{"compound": "ordered PbS0.4Se0.6", "space_group": "Immm, No. 71", "system": "neutral lead vacancy (next to 2 S and 4 Se), 30-atom simulation cell, with respect to the elemental phases", "method": "HSE06", "remark": "doubtful: it includes the strain energy of another functional's geometry", "defect formation energy [eV]": 2.68}
{"compound": "L21 TiFe2Ga", "system": "neutral gallium-on-titanium antisite defect, 32-site supercell", "method": "PBEsol+DMFT", "largest lasting moment of a d shell in the paramagnet [μB]": 0.594, "largest instantaneous moment of a d shell [μB]": 1.812}
{"compound": "TaNb2Mo3", "space_group": "P4/mmm", "system": "(101) surface, 12.1 Å film", "method": "HSE06", "remark": "doubtful: it includes the strain energy of another functional's geometry", "surface energy [J/m²]": 3.25}
{"compound": "Pt6 Zn5 Zr1", "space_group": "Cmmm, No. 65", "method": "r2SCAN+SOC", "remark": "doubtful: it includes the strain energy of another functional's geometry", "energy of formation [eV per atom]": -0.69}
{"compound": "Bi1 O1 S2 Sb1", "space_group": "P4/nmm, No. 129", "system": "substitutional phosphorus impurity at the sulfur site (1-fold site), x_P = 5%", "method": "r2SCAN+D3(BJ)", "lattice constant a [Å]": 3.884, "lattice constant c [Å]": 13.78, "mean distance from the doped site to its nearest neighbour [Å]": 2.366, "change in volume per atom [%]": 0.247}
{"compound": "Ga1 Ni2 P1", "space_group": "P2_1/c, No. 14", "method": "r²SCAN", "volume [Å³ per atom]": 12.4}
{"compound": "Cu1 Ge2 La2 Pd1", "space_group": "P-6m2, No. 187", "system": "neutral germanium vacancy (next to 3 Pd), 24-site supercell", "method": "r²SCAN", "remark": "doubtful: the cell's symmetry or starting geometry may have kept it from a lower structure", "density of states within about 0.4 eV of the Fermi level [states/eV per atom]": 0.457}
{"compound": "LaYIn6", "space_group": "P4/mmm", "system": "Sr substituting for La, 1 in 4", "method": "r²SCAN", "lattice constant a [Å]": 4.702, "lattice constant c [Å]": 9.383, "mean distance from the doped site to its 12 nearest neighbours [Å]": 3.355, "change in volume per atom [%]": 0.306}
{"compound": "In1 P1", "space_group": "P4_2/mnm, No. 136", "system": "(001) surface plane, film thickness 6.2 Å", "method": "r2SCAN+D3(BJ)", "electron affinity [eV]": 4.52, "measured": "In1 P1 (cubic, F-43m): electron affinity = 4.4 eV"}
{"compound": "half-Heusler TiPtGe", "system": "substitutional lutetium impurity at the platinum site, 1 out of 8", "method": "HSE06", "computed widest gap near the Fermi level [eV]": 0.419, "computed gap between filled and empty levels [eV]": 0.419, "net spin moment of the cell [μB]": 3, "largest spin moment on one atom [μB]": 1.248}
{"compound": "Al1 Ge3 La2 Pt4", "space_group": "P-4m2, No. 115", "method": "optB86b-vdW", "density of states within about 0.4 eV of the Fermi level [states/eV per atom]": 0.568}
{"compound": "Fe2 Sb3", "space_group": "R-3c, No. 167", "system": "(10-11) surface plane, film thickness 5.2 Å", "method": "PBEsol", "net moment [μB per atom]": 0.50}
{"compound": "Zr6MnSn2", "space_group": "P-62m", "method": "optB88-vdW", "density of states within about 0.4 eV of the Fermi level [states/eV per atom]": 1.070}
{"compound": "TaWS2Se2", "space_group": "R3m", "system": "neutral W vacancy, 24-atom cell", "method": "r2SCAN+rVV10", "mean outward shift of the defect site's first shell of neighbours [Å]": 0.033, "largest shift of a host atom [Å]": 0.131}
{"compound": "Pb3 S1 Se3 Sn1", "space_group": "Pmm2, No. 25", "system": "substitutional chlorine impurity at the selenium site (site 2 of 3), 1 out of 12", "method": "r2SCAN+rVV10", "remark": "doubtful: the cells may differ in a second way, such as a distortion that only some of them made, so their differences needn't come from the stated change", "substitution energy [eV]": -0.44}
{"compound": "Ca4 Co1 Mg2 Rh3", "space_group": "C2, No. 5", "method": "r²SCAN", "energy of formation [eV per atom]": -0.27}
{"compound": "C1 La6 Sb2", "space_group": "Fm-3m, No. 225", "system": "(111) surface plane, film thickness 11.5 Å", "method": "MACE-MPA-0 (machine-learned potential)", "surface energy [J/m²]": 0.45}
{"compound": "ordered Ga2.5Al0.5NAs2", "space_group": "P3m1, No. 156", "system": "neutral gallium-on-arsenic antisite defect (site 3 of 4), 48-atom simulation cell, with respect to the elemental phases", "method": "PBEsol", "remark": "doubtful", "defect formation energy [eV]": 1.12}
{"compound": "Rh3 Sn4", "space_group": "R-3m, No. 166", "system": "substitutional cobalt impurity at the rhodium site (next to 2 Rh and 6 Sn), 1 out of 12", "method": "OFR2", "remark": "doubtful: it includes the strain energy of another functional's geometry", "substitution energy [eV]": 1.03}
{"compound": "Pt1 Sc2 Sn1", "space_group": "P2_1/m, No. 11", "method": "PET-MAD-S 1.6 (machine-learned potential)", "shear modulus (Hill average) [GPa]": 41.18, "Young's modulus (Hill average) [GPa]": 107.1, "Poisson's ratio (Hill average)": 0.301, "longitudinal speed of sound in a polycrystal [km/s]": 4.233, "transverse speed of sound in a polycrystal [km/s]": 2.259, "elastic Debye temperature [K]": 273.3}
{"compound": "Mn1 Ta2", "space_group": "I4/mmm, No. 139", "system": "(001) surface plane, film thickness 14.5 Å", "method": "MS-B86bl", "work function [eV]": 4.26}
{"compound": "B1 In3 N4", "space_group": "P6_3mc, No. 186", "system": "substitutional gallium impurity at the boron site, x_Ga = 25%", "method": "HSE06", "computed widest gap near the Fermi level [eV]": 1.102, "computed gap between filled and empty levels [eV]": 1.102}
{"compound": "Ge1 Pt1 Rh1", "space_group": "F-43m, No. 216", "system": "(110) surface plane, film thickness 8.1 Å", "method": "LDA", "work function [eV]": 5.20}
{"compound": "Mg3HgS4", "space_group": "Pmn21", "system": "Bi substituting for Mg (site 2 of 2), 1 in 12", "method": "HISS", "remark": "doubtful", "computed widest gap near the Fermi level [eV]": 1.355}